First-principles data

* SmHfSi (space group I4/mmm, no. 139): SevenNet-l3i5 (machine-learned potential) elastic constant C44 23.76 GPa, Poisson's ratio (Hill average) 0.338, longitudinal speed of sound in a polycrystal 3.774 km/s, transverse speed of sound in a polycrystal 1.866 km/s, elastic Debye temperature 217.4 K
* Ag<sub>5</sub>Al (space group Cmmm, no. 65): r2SCAN+SOC (remark: doubtful: it includes the strain energy of another functional's geometry) formation energy -0.02 eV per atom
* WCrNi<sub>6</sub> (space group Pmm2, no. 25): vdW-DF2 density of states within about 0.4 eV of the Fermi level 0.928 states/eV per atom, largest spin moment on one atom 1.241 μB
* Fe<sub>5</sub>Si (space group P-62m, no. 189), +1% biaxial strain in the (0001) plane, other dimensions held: GGA-PBEsol (remark: doubtful) energy relative to the unstrained cell 4.184 meV/atom
* In<sub>3</sub>Al<sub>2</sub>N<sub>4</sub>As (space group Imm2, no. 44), +1.6% biaxial strain in the (001) plane, other dimensions held: r²SCAN density of states within about 0.2 eV of the Fermi level 0.083 states/eV per atom, energy relative to the unstrained cell 6.653 meV/atom, mean in-plane stress, positive in tension 4.379 GPa
* Sn<sub>2</sub>TeO<sub>6</sub> (space group P-31m, no. 162): LDA hole mass (harmonic mean over directions) 3.182 m_e
* FeCuSi (space group P6<sub>3</sub>/mmc, no. 194): PBEsol+SOC (remark: not the ground state) density of states within about 0.2 eV of the Fermi level 0.634 states/eV per atom, largest spin moment on one atom 1.291 μB, largest orbital moment on one atom, in size 0.029 μB
* ZnTe (space group P6<sub>4</sub>22, no. 181), -3% biaxial strain in the (10-10) plane, other dimensions held: SG4 theoretical band gap 0.67 eV [observed: unstrained ZnTe (F-43m): band gap 2.2 eV (approximate)]